DFT results

K2Li2UTe4 (#12) by r2SCAN+rVV10 → mean electron effective mass 5.50 m_e
Na2TlHoI6 (#146) by r2SCAN+rVV10 → mean electron effective mass 1.20 m_e
AlCl4 (C2/m) by r2SCAN+rVV10 → mean electron effective mass 1.60 m_e
EuMg3SiN4 (#88) by r2SCAN → mean electron effective mass 0.68 m_e
RbAgScCl6 (C2) by r2SCAN+rVV10 → mean electron effective mass 6.80 m_e
W2MoTe2Se4 (#156) by r2SCAN+rVV10 → mean electron effective mass 0.74 m_e
Cs5NbO4F2 (#38) by r2SCAN+rVV10 → mean electron effective mass 0.59 m_e
Li2ZnGeO4 (lithium zinc orthogermanate) (#7) by r2SCAN → mean electron effective mass 0.44 m_e
Sr4Bi3F17 (#1) by r2SCAN → mean electron effective mass 35.00 m_e
Cd2SiTe4 (#121) by r2SCAN+rVV10 → mean electron effective mass 0.86 m_e
CsCa2Cr2H11 (#139) by r2SCAN → mean electron effective mass 1.60 m_e
BeHBr (#36) by r2SCAN+rVV10 → mean electron effective mass 0.68 m_e
Ba6RhP2I3 (#12) by r2SCAN+rVV10 → mean electron effective mass 1.30 m_e
SrFeO3 (strontium ferrate(IV)) (#12) by r2SCAN+U → mean electron effective mass 20.00 m_e
AlAsO4 (aluminum orthoarsenate) (#82) by r2SCAN → mean electron effective mass 0.57 m_e
BaAlNbO5 (C2/c) by r2SCAN → mean electron effective mass 1.90 m_e
NaCoRhF6 (#149) by r2SCAN+U → mean electron effective mass 6.30 m_e
AcMg2NbN4 (Pmn21) by r2SCAN → mean electron effective mass 0.58 m_e
InAlSeS2 (#36) by r2SCAN+rVV10 → mean electron effective mass 0.33 m_e
K4CuV5O15Cl (P4) by r2SCAN → mean electron effective mass 20.00 m_e
CoHf6Br15 (#229) by r2SCAN+rVV10 → mean electron effective mass 1.20 m_e
CsAgNpSe3 (#63) by r2SCAN+rVV10 → mean electron effective mass 4.40 m_e
NpI2F (#160) by r2SCAN+rVV10 → mean electron effective mass 7.50 m_e
NaNbN2 (#166) by r2SCAN → mean electron effective mass 0.69 m_e
Ba5SnTe6 (#12) by r2SCAN+rVV10 → mean electron effective mass 0.41 m_e
TlCu2TaS4 (#40) by r2SCAN → mean electron effective mass 1.30 m_e
Cs3LaTm2Se6 (#12) by r2SCAN+rVV10 → mean electron effective mass 0.50 m_e
Ag2PbF4 (#141) by r2SCAN → mean electron effective mass 1.50 m_e
ordered Cs0.5Rb0.5EuBi (#99) by r2SCAN+rVV10 → mean electron effective mass 0.58 m_e
CuMo2SbO8 (#15) by r2SCAN → mean electron effective mass 2.20 m_e
C8H2O4Br4 (#12) by r2SCAN+rVV10 → mean electron effective mass 3.00 m_e
Mn2SnS4 (#65) by r2SCAN → mean electron effective mass 0.47 m_e